Relaxed structures from a DFT study of B on C's site next to Mg on Si's site in SiC (P63mc)

They can include metastable forms and reference structures, such as a clean host or a free molecule. Learned potentials proposed many of the starting structures, and made any amorphous part.

A periodic cell (BC79MgSi79, charge -2, net moment 1 μB), relaxed in HSE06:
160
Lattice="-6.1558 10.6622 0 7.6948 -2.6655 -10.0772 -12.3116 -5.3311 0" pbc="T T T"
Si -3.051 -5.323 -10.07
Si 0.004 -5.327 -10.074
Si -4.618 -2.683 -10.069
Si -1.532 -2.67 -10.074
Si 4.623 -2.66 -10.074
Si -9.238 0.01 -10.072
Si -6.158 -0.003 -10.073
Si -3.08 -0.009 -10.075
Si 6.131 0.007 -10.072
Si -7.702 2.672 -10.066
Si -4.617 2.665 -10.075
Si 1.543 2.674 -10.075
Si -3.071 5.332 -10.076
Si 0.007 5.339 -10.072
C -6.317 -5.261 -8.26
C -2.91 -5.255 -8.256
B -10.775 2.443 -8.267
C -7.703 -2.652 -8.19
C -4.618 -2.683 -8.186
C 1.527 -2.663 -8.192
C 4.572 -2.664 -8.188
C -1.523 -2.639 -8.187
C -9.21 -0.024 -8.184
C -6.15 -0.006 -8.185
C -3.083 -0.01 -8.186
C -0.008 0.01 -8.189
C 3.038 0.001 -8.191
C -7.648 2.667 -8.181
C -4.599 2.661 -8.186
C -1.544 2.651 -8.188
C 1.538 2.673 -8.187
C -6.113 5.331 -8.186
C -3.069 5.329 -8.188
C -0.024 5.297 -8.184
Si -6.179 -3.583 -7.578
Si -3.053 -3.575 -7.578
Si -0.001 -3.555 -7.563
Si -7.692 -0.9 -7.559
Si -4.619 -0.911 -7.562
Si -1.537 -0.883 -7.561
Si 1.524 -0.885 -7.564
Si 4.603 -0.872 -7.576
Si -6.138 1.776 -7.559
Si -3.076 1.764 -7.56
Si 0.003 1.782 -7.562
Si 3.077 1.778 -7.565
Si -4.6 4.442 -7.56
Si -1.542 4.425 -7.56
Si -7.677 4.461 -7.572
Si 1.541 4.457 -7.558
Si -3.092 7.112 -7.563
Mg -4.613 -6.172 -7.535
Si -9.176 1.764 -7.524
Si -0.06 7.089 -7.526
C -7.696 -6.223 -5.665
C -9.234 -3.556 -5.667
C -6.156 -3.57 -5.668
C -3.075 -3.567 -5.669
C -10.772 -0.883 -5.661
C -7.691 -0.898 -5.661
C -4.618 -0.899 -5.666
C -1.539 -0.891 -5.666
C 1.536 -0.889 -5.668
C -6.148 1.771 -5.662
C -3.076 1.77 -5.665
C 0.002 1.778 -5.668
C -7.69 4.44 -5.66
C -4.613 4.439 -5.663
C -1.541 4.437 -5.664
C -6.156 7.106 -5.666
C -3.083 7.107 -5.667
C -12.333 1.764 -5.625
C -9.211 1.766 -5.626
C -10.771 4.428 -5.467
Si -4.617 -2.685 -5.053
Si -6.139 -5.353 -5.02
Si -10.769 -2.661 -5.046
Si -7.685 -2.679 -5.046
Si -1.547 -2.676 -5.049
Si -9.226 0 -5.032
Si -6.154 -0.007 -5.043
Si -3.082 -0.009 -5.047
Si 0 -0.001 -5.044
Si 3.086 -0.005 -5.047
Si -10.772 2.67 -5.022
Si -7.689 2.667 -5.034
Si -4.616 2.661 -5.044
Si -1.538 2.664 -5.044
Si -9.248 5.311 -5.02
Si -6.16 5.327 -5.043
Si -3.077 5.333 -5.044
Si -0.004 5.33 -5.029
Si -4.617 7.995 -5.047
Si -1.543 7.998 -5.033
C -9.231 -5.332 -3.159
C -10.769 -2.66 -3.162
C -7.69 -2.671 -3.156
C -4.615 -2.672 -3.155
C -6.155 -0.003 -3.152
C -3.084 -0.005 -3.163
C -0.001 0.002 -3.16
C -4.62 2.664 -3.158
C -1.542 2.669 -3.163
C -3.076 5.336 -3.159
C -7.697 7.994 -3.162
C -4.612 7.997 -3.162
C -12.312 -0.01 -3.14
C -9.231 -0.004 -3.147
C -10.773 2.638 -3.117
C -13.855 2.667 -3.14
C -7.689 2.668 -3.142
C -12.328 5.336 -3.119
C -9.214 5.337 -3.12
C -6.151 5.334 -3.15
Si -10.764 -4.436 -2.533
Si -7.698 -4.443 -2.506
Si -12.311 -1.784 -2.512
Si -9.223 -1.776 -2.527
Si -6.153 -1.783 -2.523
Si -3.077 -1.781 -2.524
Si -13.848 0.888 -2.515
Si -10.772 0.877 -2.502
Si -7.694 0.889 -2.519
Si -4.617 0.888 -2.522
Si -1.549 0.893 -2.535
Si -15.39 3.558 -2.516
Si -12.308 3.551 -2.512
Si -9.238 3.551 -2.514
Si -6.155 3.558 -2.517
Si -3.084 3.559 -2.531
Si -10.771 6.212 -2.516
Si -7.69 6.222 -2.508
Si -4.614 6.224 -2.521
Si -6.156 8.877 -2.54
C -10.753 -4.427 -0.662
C -9.211 -1.767 -0.654
C -1.56 0.903 -0.666
C -3.097 3.567 -0.659
C -6.155 8.868 -0.668
C -12.311 -1.786 -0.625
C -6.148 -1.777 -0.628
C -13.85 0.886 -0.622
C -10.772 0.876 -0.611
C -7.692 0.894 -0.626
C -4.619 0.891 -0.628
C -15.39 3.558 -0.621
C -12.313 3.551 -0.615
C -9.236 3.551 -0.617
C -6.159 3.561 -0.625
C -13.852 6.222 -0.614
C -10.77 6.22 -0.619
C -7.691 6.224 -0.615
C -4.616 6.227 -0.627
C -9.231 8.887 -0.628
Si -0.001 0.016 -0.068
Si -6.155 0.002 -0.002
Si -7.695 2.669 0
Si -4.619 2.672 -0.002
Si -9.232 5.33 0.001
Si -3.082 5.33 0

A periodic cell (BC79MgSi79, charge -1), relaxed in HSE06:
160
Lattice="-6.1558 10.6622 0 7.6948 -2.6655 -10.0772 -12.3116 -5.3311 0" pbc="T T T"
C -6.179 -5.289 -8.197
C -3.051 -5.283 -8.196
C -7.693 -2.664 -8.191
C -4.618 -2.661 -8.192
C 1.517 -2.664 -8.19
C 4.561 -2.668 -8.199
C -1.535 -2.644 -8.188
C -9.207 -0.039 -8.197
C -6.148 -0.001 -8.191
C -3.076 -0.004 -8.188
C 0.003 0.006 -8.19
C 3.075 0 -8.191
C -1.542 2.646 -8.189
C -7.639 2.666 -8.196
C -4.595 2.663 -8.19
C 1.541 2.666 -8.191
C -6.156 5.333 -8.191
C -3.085 5.326 -8.192
C -0.029 5.285 -8.199
B -10.774 2.665 -7.843
Si -4.615 -6.095 -7.566
Si -0.01 -3.552 -7.559
Si -6.165 -3.538 -7.561
Si -3.067 -3.528 -7.562
Si -7.684 -0.904 -7.562
Si -4.615 -0.889 -7.561
Si -1.532 -0.878 -7.552
Si 1.536 -0.886 -7.557
Si 4.617 -0.89 -7.566
Si -9.125 1.718 -7.565
Si -6.126 1.777 -7.562
Si -3.072 1.769 -7.555
Si 0.005 1.777 -7.555
Si 3.08 1.778 -7.562
Si -7.694 4.444 -7.564
Si -4.618 4.44 -7.562
Si -1.553 4.417 -7.564
Si 1.54 4.445 -7.566
Si -0.11 7.045 -7.567
Si -3.108 7.107 -7.565
C -7.692 -6.221 -5.669
C -9.232 -3.553 -5.666
C -6.157 -3.55 -5.664
C -3.078 -3.547 -5.667
C -10.772 -0.885 -5.669
C -7.691 -0.891 -5.665
C -4.617 -0.889 -5.667
C -1.534 -0.883 -5.656
C 1.537 -0.886 -5.66
C -6.147 1.776 -5.664
C -3.076 1.774 -5.662
C 0.003 1.776 -5.659
C -7.694 4.443 -5.666
C -4.618 4.441 -5.665
C -1.544 4.438 -5.67
C -6.16 7.109 -5.664
C -3.085 7.106 -5.67
C -12.327 1.768 -5.648
C -9.217 1.771 -5.647
C -10.771 4.459 -5.648
Si -6.162 -5.325 -5.038
Si -10.771 -2.662 -5.041
Si -7.696 -2.666 -5.037
Si -4.617 -2.664 -5.039
Si -1.541 -2.663 -5.037
Si -9.231 -0.008 -5.038
Si -6.154 -0.001 -5.04
Si -3.079 -0.002 -5.036
Si 0.002 0.002 -5.008
Si 3.08 -0.001 -5.042
Si -10.773 2.665 -5.05
Si -7.682 2.669 -5.038
Si -4.612 2.665 -5.036
Si -1.538 2.665 -5.037
Si -9.226 5.34 -5.039
Si -6.155 5.333 -5.04
Si -3.079 5.33 -5.042
Si -0.004 5.32 -5.039
Si -4.619 7.997 -5.039
Si -1.55 7.998 -5.039
C -9.223 -5.333 -3.162
C -10.769 -2.654 -3.161
C -4.619 -2.667 -3.152
C -12.313 -0.002 -3.152
C -9.233 0.003 -3.153
C -6.16 0 -3.154
C -3.088 -0.004 -3.159
C -13.851 2.666 -3.152
C -10.773 2.664 -3.158
C -7.691 2.669 -3.151
C -1.539 2.673 -3.16
C -12.308 5.331 -3.152
C -9.232 5.329 -3.153
C -6.154 5.332 -3.152
C -3.077 5.332 -3.157
C -7.702 7.991 -3.159
C -4.61 7.993 -3.161
C -7.695 -2.665 -3.149
C 0.002 0.002 -3.11
C -4.615 2.666 -3.149
Si -10.743 -4.425 -2.498
Si -7.69 -4.444 -2.514
Si -12.311 -1.782 -2.519
Si -9.233 -1.772 -2.514
Si -6.157 -1.777 -2.519
Si -3.077 -1.777 -2.519
Si -13.852 0.888 -2.521
Si -10.775 0.887 -2.523
Si -7.696 0.892 -2.521
Si -4.622 0.887 -2.515
Si -1.566 0.903 -2.496
Si -15.392 3.557 -2.52
Si -12.311 3.554 -2.523
Si -9.235 3.552 -2.523
Si -6.152 3.557 -2.517
Si -3.075 3.557 -2.516
Si -10.769 6.219 -2.521
Si -7.695 6.217 -2.515
Si -4.612 6.221 -2.517
Si -6.156 8.856 -2.496
C -10.589 -4.337 -0.665
C -1.717 0.986 -0.664
C -6.159 8.683 -0.664
C -12.311 -1.778 -0.627
C -6.154 -1.774 -0.625
C -9.21 -1.734 -0.624
C -13.849 0.89 -0.627
C -10.778 0.888 -0.628
C -7.703 0.903 -0.628
C -4.664 0.887 -0.625
C -9.242 3.54 -0.629
C -15.387 3.556 -0.627
C -12.307 3.553 -0.627
C -6.158 3.556 -0.625
C -3.092 3.582 -0.626
C -13.801 6.219 -0.624
C -10.757 6.217 -0.627
C -7.714 6.18 -0.625
C -4.598 6.196 -0.627
C -9.235 8.883 -0.628
Mg 0.004 0.003 -0.155
Si -7.691 -2.663 -0.007
Si -10.741 -2.649 -0.017
Si -12.314 -0.005 -0.007
Si -9.23 0.021 -0.003
Si -6.177 0.004 -0.003
Si -3.107 0.016 -0.018
Si -13.853 2.668 -0.007
Si -10.776 2.658 -0.003
Si -7.694 2.671 -0.004
Si -4.619 2.666 -0.008
Si -1.566 2.674 -0.017
Si -12.288 5.331 -0.004
Si -9.235 5.311 -0.003
Si -6.153 5.332 -0.007
Si -3.078 5.331 -0.005
Si -15.358 5.351 -0.017
Si -10.768 7.998 -0.007
Si -7.694 7.964 -0.018
Si -4.621 7.971 -0.018

A periodic cell (BC79MgSi79, charge -3), relaxed in HSE06:
160
Lattice="-6.1558 10.6622 0 7.6948 -2.6655 -10.0772 -12.3116 -5.3311 0" pbc="T T T"
Si 4.617 2.666 -10.075
C -6.171 -5.301 -8.19
C -3.058 -5.296 -8.188
C -7.69 -2.663 -8.185
C -4.619 -2.664 -8.19
C 1.52 -2.666 -8.188
C 4.576 -2.669 -8.194
C -1.538 -2.648 -8.187
C -9.213 -0.027 -8.189
C -6.152 0.001 -8.188
C -3.079 -0.004 -8.188
C 0.002 0.006 -8.192
C 3.079 0 -8.189
C -1.543 2.649 -8.188
C -7.653 2.666 -8.186
C -4.599 2.662 -8.186
C 1.543 2.669 -8.188
C -6.156 5.332 -8.185
C -3.083 5.328 -8.191
C -0.022 5.298 -8.193
B -10.772 2.665 -8.02
Si -4.616 -6.203 -7.553
Si -6.163 -3.557 -7.561
Si -0.009 -3.554 -7.56
Si -3.074 -3.55 -7.564
Si -7.699 -0.892 -7.561
Si -4.621 -0.893 -7.563
Si -1.534 -0.881 -7.557
Si 1.541 -0.887 -7.562
Si 4.632 -0.899 -7.566
Si -9.217 1.771 -7.553
Si -6.146 1.783 -7.561
Si -3.073 1.771 -7.556
Si 0.007 1.781 -7.56
Si 3.082 1.779 -7.563
Si -7.707 4.436 -7.561
Si -4.617 4.442 -7.561
Si -1.538 4.434 -7.567
Si 1.54 4.463 -7.566
Si -3.086 7.112 -7.567
Si -0.016 7.099 -7.556
C -7.687 -6.225 -5.666
C -9.233 -3.554 -5.667
C -6.16 -3.548 -5.66
C -3.078 -3.545 -5.668
C -10.772 -0.878 -5.665
C -7.69 -0.894 -5.66
C -4.619 -0.891 -5.669
C -1.534 -0.883 -5.665
C 1.539 -0.887 -5.668
C -6.142 1.776 -5.659
C -3.075 1.773 -5.663
C 0.004 1.778 -5.667
C -7.698 4.442 -5.656
C -4.619 4.441 -5.662
C -1.546 4.436 -5.671
C -6.161 7.109 -5.665
C -3.087 7.105 -5.671
C -12.357 1.751 -5.628
C -9.186 1.754 -5.624
C -10.771 4.495 -5.625
Si -10.773 2.666 -5.125
Si -9.223 -5.337 -5.046
Si -6.15 -5.325 -5.029
Si -10.771 -2.652 -5.046
Si -7.696 -2.666 -5.036
Si -4.619 -2.668 -5.041
Si -1.545 -2.663 -5.042
Si -9.225 0.003 -5.029
Si -6.157 -0.001 -5.04
Si -3.081 -0.005 -5.042
Si 0.005 0.004 -5.018
Si -7.688 2.658 -5.028
Si -4.611 2.664 -5.035
Si -1.535 2.669 -5.043
Si -9.24 5.341 -5.029
Si -6.161 5.331 -5.038
Si -3.077 5.332 -5.042
Si -0.011 5.332 -5.031
Si -4.615 7.996 -5.044
Si -1.544 7.987 -5.031
C -9.223 -5.337 -3.172
C -10.773 -2.653 -3.172
C -4.621 -2.668 -3.15
C -6.16 -0.001 -3.151
C -3.091 -0.009 -3.172
C -10.772 2.665 -3.177
C -1.536 2.676 -3.172
C -3.076 5.332 -3.154
C -7.706 7.992 -3.171
C -4.606 7.995 -3.172
C -7.7 -2.668 -3.145
C -12.312 -0.007 -3.141
C -9.234 -0.005 -3.14
C 0.001 0.001 -3.137
C -13.856 2.669 -3.14
C -7.684 2.673 -3.138
C -4.612 2.666 -3.146
C -12.316 5.334 -3.139
C -9.225 5.333 -3.141
C -6.151 5.336 -3.147
Si -10.745 -4.426 -2.508
Si -7.698 -4.448 -2.506
Si -12.309 -1.785 -2.516
Si -9.24 -1.777 -2.505
Si -6.16 -1.779 -2.516
Si -3.075 -1.776 -2.52
Si -13.849 0.89 -2.518
Si -10.775 0.894 -2.528
Si -7.699 0.892 -2.518
Si -4.616 0.885 -2.511
Si -1.564 0.902 -2.508
Si -9.241 3.55 -2.529
Si -15.395 3.56 -2.516
Si -12.306 3.55 -2.528
Si -6.15 3.56 -2.51
Si -3.068 3.555 -2.511
Si -10.771 6.216 -2.517
Si -7.693 6.224 -2.507
Si -4.61 6.228 -2.512
Si -6.156 8.857 -2.508
C -10.581 -4.332 -0.71
C -1.726 0.991 -0.712
C -6.159 8.673 -0.711
C -12.31 -1.783 -0.624
C -6.156 -1.776 -0.623
C -9.216 -1.738 -0.616
C -13.848 0.891 -0.622
C -10.779 0.888 -0.626
C -7.703 0.902 -0.624
C -4.661 0.884 -0.622
C -9.243 3.54 -0.628
C -15.391 3.559 -0.624
C -12.308 3.553 -0.625
C -6.153 3.559 -0.619
C -3.085 3.582 -0.621
C -13.808 6.216 -0.616
C -10.759 6.217 -0.623
C -7.713 6.185 -0.618
C -4.594 6.201 -0.622
C -9.234 8.884 -0.629
Mg 0.002 0.002 -0.066
Si -10.75 -2.674 -0.008
Si -7.697 -2.667 -0.001
Si -12.315 -0.012 -0.005
Si -9.233 0.016 -0.001
Si -6.174 0.003 -0.001
Si -3.083 0.021 -0.013
Si -1.557 2.65 -0.01
Si -13.859 2.672 -0.004
Si -10.778 2.658 -0.003
Si -7.693 2.673 -0.005
Si -4.611 2.665 -0.004
Si -12.293 5.332 -0.001
Si -9.233 5.315 -0.002
Si -6.149 5.34 -0.003
Si -15.384 5.356 -0.007
Si -10.763 8 -0.004
Si -7.677 7.983 -0.012
Si -4.637 7.99 -0.01
